At the r2SCAN+rVV10 level, wurtzite GaN with 50% Sc on the cation sublattice ((0001) film at -1% biaxial strain, one quasi-random Ga24Sc24N48 cell, uniform polarization reversal through the layered hexagonal structure) shows a half of the polarisation reversal 2P_s along the c-axis of 108.2 μC/cm², an average anion displacement relative to the cations of 1.118 Å and an average dynamical charge per anion along the switching path of -3.04 e.

At the rev-vdW-DF2 level, an adlayer of NiCp on Si-terminated NiSi2(111) (1.54 nm² cell) (remark: at best metastable in rev-vdW-DF2) shows a Φ(θ = 3.3 nm⁻²) of 4.26 eV, a layer-averaged Bader charge of the adsorbates at a surface density of 3.3 nm⁻² of -0.63 e, a Φ(θ = 5.9 nm⁻²) of 4.25 eV and a layer-averaged Bader charge of the adsorbates at a surface density of 5.9 nm⁻² of -0.34 e.

According to harmonic transition-state theory on optB88-vdW//rev-vdW-DF2, the reaction RuCp(CO)* → Ru(CO)* + (Cp)* on Ru(10-11) (remark: the same calculation in rev-vdW-DF2 missed its lab check on barriers; DFT didn't follow the whole path) has a lg(k_fwd/s⁻¹) at 200 °C of 2.0, a lg(k_fwd/s⁻¹) at 300 °C of 3.8, a lg(k_fwd/s⁻¹) at 400 °C of 5.2 and a log10 of the reverse rate constant in s⁻¹ at 300 °C, per site at unit coverages of 3.1.

At the HSE06 on r2SCAN geometries level, an In atom (bonded to 5 O; 3.05 Å from the defect) at interstitial H (charge -1; as a hydroxyl; nearest metals In at 2.6 Å, In at 2.6 Å, Zn at 2.7 Å, In at 2.7 Å and Zn at 2.7 Å) in a-In-Zn-O (cation ratio In:Zn = 1:1) (remark: such values missed their lab check, which had only other elements; a learned potential made the glass; the structure isn't a minimum in HSE06; it may ionize in a larger cell; metals trap two of the electrons, and in HSE06 such forms are almost never as stable as charge +1; includes a lasting rearrangement of the glass) shows a ¹¹⁵In NQCC (C_Q) of -319 MHz.

At the r2SCAN+rVV10 level, the reaction GaCl(g) → GaCl* (adsorption of a growth species) on Ga-adatom-stabilized clean GaN(0001)-(2×2) surface (1.05 nm² cell) (remark: not checked against measurements) shows an adsorption energy E_ads (negative if bound) of -1.98 eV.

According to hybrid DFT (HSE06), a Li-for-Zn substitution neighboring a missing Zn atom in zincite (ZnO) (in its lowest form at each charge) (remark: not checked against measurements) has a lowest principal value of the force dipole tensor at defect charge q = -1, Fermi level at the top of the valence band (positive when it dilates the crystal) of 0.6 eV, an intermediate principal value of the force dipole tensor (elastic dipole, positive for dilation of the crystal) in the -1 charge state, EF at the valence band top of 1.0 eV and a P_max(q = -1, EF = E_VBM), largest eigenvalue of the elastic dipole tensor (positive = expansion) of 1.6 eV.

According to RPBE//rev-vdW-DF2, the reaction NH* + O* → OH* + N* on Si-terminated ZrSi2(021) (axes c < a < b) has an activation energy Ea (reference: reactants adsorbed separately) of 1.15 eV.

According to r2SCAN+rVV10//rev-vdW-DF2, the loss of one H atom from adsorbed CH₂OH to the Ni(111) surface, leaving CHOH* and H* (remark: the same calculation in rev-vdW-DF2 missed its lab check) has an activation energy (Ea) relative to the adsorbed reactant state of 0.63 eV.

According to rev-vdW-DF2//r2SCAN+rVV10, EtSH adsorbed on amorphous Al2O3 with 7.2 F per nm² (coverage 0.90 per nm², intact) (remark: not checked against measurements; one small patch, and a learned potential made the glass; the surface is metastable, as it has a lower form; a bond of the surface opens) has an electronic adsorption energy ΔE_ads, exothermic negative of -1.19 eV.

According to r2SCAN-D4//PBE0-D3(BJ), the gas-phase reaction In(MeCp) → In + MeCp (remark: not checked against measurements; spin-orbit coupling is treated only roughly) has a BDE at 298 K of 288.4 kJ mol⁻¹.

According to ωB97M-V//ωB97X-D3(BJ), gaseous CoHCl(CO)2(NO) (remark: spin-contaminated) has a spin multiplicity M of the ground electronic state of 1.

At the r2SCAN+rVV10 level, the reaction Hf-O + HCl → Hf-Cl + H-O of one molecule with one Hf-O bond in amorphous HfO2 (at one 2.12 Å bond picked as typical, with the attacked Hf bonded to 7 O, and the leaving O to 4 Hf at angles of 97°, 103° and 104° to the bond) (remark: a learned potential made the glass) shows a calculated E_LUMO − E_HOMO at Γ for the starting cell without the molecule of 4.43 eV.